Computed values

Ga3BN4 [Cm] by HSE -> HSE06 minimum same-k energy spacing from the lowest conduction band to the next near the conduction band minimum (up to 5 eV) 1.38 eV